Simulation summary

1. ZnBa2S3(012) slab (Pnma, #62): r2SCAN meta-GGA γ_surf 0.47 J/m^2
2. GaSr3P3(100) slab (Cmce, #64): r2SCAN+rVV10 γ_surf 0.62 J/m^2
3. MnZnCa6O8(001) slab (P4/mmm, #123): r2SCAN+U (remark: perhaps lowered by a distortion) γ_surf 0.74 J/m^2
4. SnGeO4(100) slab (Cmmm, #65): r2SCAN meta-GGA γ_surf 1.35 J/m^2
5. RhZr3(210) slab (I-42m, #121): r2SCAN meta-GGA γ_surf 1.70 J/m^2
6. In2IrLa(130) slab (Cmcm, #63): r2SCAN meta-GGA γ_surf 0.90 J/m^2
7. AlPtY4(100) slab (F-43m, #216): r2SCAN meta-GGA γ_surf 1.25 J/m^2
8. HfO2(120) slab (Pbcn, #60): r2SCAN meta-GGA γ_surf 1.57 J/m^2
9. Mn2TbGe2(001) slab (I4/mmm, #139): r2SCAN meta-GGA γ_surf 1.25 J/m^2
10. RhHfSi(013) slab (Pnma, #62): r2SCAN meta-GGA γ_surf 2.24 J/m^2
11. Hf4AlN3(10-11) slab (P63/mmc, #194): r2SCAN meta-GGA γ_surf 2.13 J/m^2
12. Rb12Au6O (R-3), (10-11) surface: r2SCAN+rVV10 (remark: perhaps lowered by a distortion) γ_surf 0.18 J/m^2
13. Al2Cu3Pd4(110) slab (I4/mmm, #139): r2SCAN meta-GGA γ_surf 1.48 J/m^2
14. Zn2Sn2Sb3P (C2), (100) surface: r2SCAN meta-GGA γ_surf 0.57 J/m^2
15. InAsSe (Pbam), (100) surface: r2SCAN+rVV10 γ_surf 0.18 J/m^2
16. A15 Nb3Ge(110) slab: r2SCAN meta-GGA γ_surf 2.05 J/m^2